Cs3F5OV in No. 107 | r2SCAN+U | average Bader charge of Cs 0.92 e | average Bader charge of V 2.28 e | average Bader charge of O -1.02 e | average Bader charge of F -0.80 e